DFT results

According to DFT-LDA, tetragonal Pd3Ti2Mg [P4/mmm, #123] (cell parameters taken from MgSc2Pd3) has a magnetic moment of 0.00 μB/atom.

At the PBEsol+SOC level, monoclinic MnAuO2 [C2/m, #12] (remark: not the ground state) shows a magnetic moment of 1.00 μB/atom.

At the r2SCAN meta-GGA level, rhombohedral CrAuO2 [R-3m, #166] (remark: not the ground state) shows a magnetic moment of 0.75 μB/atom.

At the r2SCAN+rVV10 level, orthorhombic TaFeO4 [F222, #22] shows a magnetic moment of 0.00 μB/atom.